## ferroelectric orthorhombic (Pca2_1) Hf0.5Zr0.5O2(111) sandwiched between short-circuited Rh(111) electrodes, 6 cation planes in the ordered alloy film, lattice mismatch taken up by straining the fcc rhodium, sharp-interface monodomain model, polarization relative to the cubic fluorite parent
LDA on r2SCAN+rVV10 geometries results
remark: the same calculation in r2SCAN+rVV10 missed its lab check; includes any change in the interface's bonding
Φn(P away from electrode) − Φn(P toward electrode): -0.08 eV

## beta-Si3N4 [P63/m], Ti incorporated on the Si sublattice, spin state with total moment 1 μB for defect charge -1 and 2 μB for defect charge -2
HSE06 hybrid DFT results
E(-/2-) - E_VBM: 5.38 eV
E_CBM - E(-/2-): 0.39 eV

## elementary step AlI3* + CuI* → AlI4* + Cu* on Al-terminated θ-CuAl2(001)
harmonic transition-state theory on rev-vdW-DF2 results
remark: this method missed its lab check on barriers; an adsorbate has partly split; the surface itself rearranges; further bonds break past the saddle
log10 of the reverse rate constant in s⁻¹ at 300 °C, per site at unit coverages: 6.3

## HfSiO4 in non-crystalline form, one Kr atom, at one supercell's bottleneck, ringed by 3 Hf, 4 Si and 7 O atoms and centred 1.6 Å from the nearest atom of the empty host, with a closest Kr–O contact of 2.69 Å
transition-state theory on r2SCAN+rVV10 results
remark: not checked against measurements; a learned potential made the glass; uncertain by an order of magnitude or more; a real film may be far more permeable
log10 permeability coefficient (mol m⁻¹ s⁻¹ Pa⁻¹) for that cell at 25 °C, dilute gas: -59.7
log10 permeability coefficient (mol m⁻¹ s⁻¹ Pa⁻¹) for that cell at 200 °C, dilute gas: -42.9
log10 permeability coefficient (mol m⁻¹ s⁻¹ Pa⁻¹) for that cell at 400 °C, dilute gas: -34.4
log10 permeability coefficient (mol m⁻¹ s⁻¹ Pa⁻¹) for that cell at 900 °C, dilute gas: -25.8

## rocksalt MgO with 4 Mg replaced by Be in a supercell of 16 formula units, one quasi-random cell, (111) film at -1% biaxial strain, space group P1, pseudocubic axes a ≤ b ≤ c, single domain at 0 K and fixed strain
r2SCAN+rVV10 with PBEsol's Born charges and ε∞ results
remark: this method missed its lab check; for one orientation of the dopants; r2SCAN+rVV10 misses the rise in permittivity seen in real (Be,Mg)O films
average static dielectric constant: 9.45
through-thickness static relative permittivity: 8.89
static dielectric constant ε0 in the a direction: 9.04
static dielectric tensor component εbb: 9.50
static dielectric tensor component εcc: 9.83

## amorphous InGaZnO_x (In/Ga/Zn molar ratio 2/2/1), Ga atom (bonded to 5 O; 2.74 Å from the defect) at interstitial H (charge -1; as H on metal; nearest metals Ga at 1.6 Å, In at 1.9 Å, Ga at 2.7 Å, Zn at 3.1 Å and Ga at 3.2 Å)
LAK on r2SCAN geometries results
remark: such values missed their lab check; a learned potential made the glass; usually not the lowest form at this charge
C_Q (e²qQ/h) of ⁷¹Ga: -17.1 MHz

## decomposition of adsorbed CH2N(CH2)CHC(CH2)O to adsorbed CH2NCHC(CH2)O and adsorbed CH2 on the Cu(111) surface
rev-vdW-DF2 results
remark: not checked against measurements
energy of reaction with all species adsorbed separately: 0.67 eV

## AlH3 adsorbed on the Al-terminated (110) surface of γ-TiAl
rev-vdW-DF2 results
remark: this method missed its lab check on binding energies
harmonic Gibbs free energy of adsorption at 10 Pa and 200 °C: -0.82 eV
harmonic Gibbs free energy of adsorption at 10 Pa and 300 °C: -0.58 eV
harmonic Gibbs free energy of adsorption at 10 Pa and 400 °C: -0.34 eV

## NiSi [Pnma], Ru incorporated on the Ni sublattice
PBEsol + defect scattering theory results
remark: not checked against measurements
Tr(Δρ0)/(3c) (c → 0): 9.51 μΩ cm per at.%

## gaseous Pd(tfac)2, tfac: trifluoroacetylacetonato
PBE0-D3(BJ) results
dipole moment: 0.15 D
E_HOMO: -7.05 eV
calculated H-L gap: 4.87 eV
E_ZPVE: 477.4 kJ mol⁻¹
absolute entropy at 298 K (standard state): 634 J/(mol K)
harmonic wavenumber of the strongest infrared band: 1664 cm⁻¹

## wurtzite GaN [P63mc], As on N's site, charge +1, spin 1/2, about C1 symmetry, nucleus: Ga with 3 N at 1.90 to 1.91 Å and 1 As at 2.36 Å, 2.36 Å from the atom with the most spin
DD-PBE0 on HSE06 geometries results
⁶⁹Ga quadrupole coupling constant: 47.3 MHz
atomic spin population (Voronoi partitioning): 0.070 electrons

## gaseous SiEtCl3, name: trichloro(ethyl)silane
ωB97X-D3(BJ) results
net Hirshfeld charge on the Si atom: 0.36 e
Hirshfeld charge of the ethyl ligand: -0.05 e
Hirshfeld charge q(Cl) per atom: -0.10 e